First-principles data

Compound, Symmetry, Method, Remark, Top optical phonon [cm-1]
lithium fluoroborate, I4_1/amd, DFT (r2SCAN), without LO-TO splitting, 1094
CsRbO2, Pmmn, DFT (r2SCAN), without LO-TO splitting, 823
NaTaO3, R3c, DFT (r2SCAN), without LO-TO splitting, 953
SrLu2O(BO3)2, Pnma, DFT (r2SCAN), without LO-TO splitting, 1444
Cs3InGe3Cl12, R3m, r²SCAN+rVV10, without LO-TO splitting, 320
Ca3B2C4N4, C2/m, r²SCAN+rVV10, without LO-TO splitting, 1961
Li4SeBr2, R3m, r²SCAN+D4, without LO-TO splitting, 393
Sb3S4Cl, C2/m, r²SCAN+rVV10, without LO-TO splitting, 297